Computed values

Q: What does PET-MAD-S 1.6 (machine-learned potential) give for Ag4CuAuN2Te8 [P-4]?
A: The E_form is 0.30 eV per atom.

Task: estimate the optB88-vdW result for trigonal Ag₃Bi₈CuPt₄ [P-3m1].
Answer: electronic density of states near the Fermi level (within about 0.4 eV) 0.385 states/eV per atom

Task: estimate the HSE12+SOC result for monoclinic Al₂CuMo₄Nb [Pm].
Answer: electronic density of states near the Fermi level (within about 0.4 eV) 0.344 states/eV per atom

Task: estimate the PBEsol result for a neutral Al-on-Sc antisite (AlSc) in cubic AlOSc₃ [Pm-3m] (40-atom cell, from the pure elements).
Answer: ΔE_f 1.88 eV

Q: What does r2SCAN+rVV10 give for a neutral Pb-on-Se antisite (PbSe) (next to 3 Pb) in a sheet of PbSe₂Sn (36-atom cell, from the pure elements) (remark: doubtful)?
A: The ΔE_f is 1.77 eV.

Task: estimate the MS-B86bl result for an Al atom occupying a Sn lattice site (AlSn) in trigonal GeSe₃Sn [P-31m] (1 in 6).
Answer: electronic density of states near the Fermi level (within about 0.4 eV) 0.297 states/eV per atom

Q: What does HSE06 give for LiNbO2 [P63/mmc]?
A: The computed maximum bandgap in the neighbourhood of the Fermi energy is 2.419 eV and the computed energy of the lowest unoccupied state relative to the highest occupied state is 2.419 eV.

Q: What does HSE06 give for the (101) tetragonal Cl₂Cs₂F₄Se surface [I4/m] (17.4 Å film)?
A: The conduction band minimum below the vacuum level is 2.68 eV.

Task: estimate the r2SCAN result for the (010) monoclinic ordered Hg₀.₂₅Zn₀.₇₅Te surface [Cm] (10.9 Å film).
Answer: conduction band minimum below the vacuum level 3.72 eV

Task: estimate the HSE06 result for tetragonal CoIrNb₂Pb₂ [P-4m2].
Answer: computed energy band gap 1.11 eV

Q: What does PBEsol give for the (010) surface of Cd4HgTe5 [Cm] (6.9 Å film)?
A: The surface energy σ is 0.27 J m-2.

Task: estimate the r2SCAN result for tetragonal Ge₂Pd₃Pt₄Si₂Ti [I4mm].
Answer: volume 15.6 Å³ per atom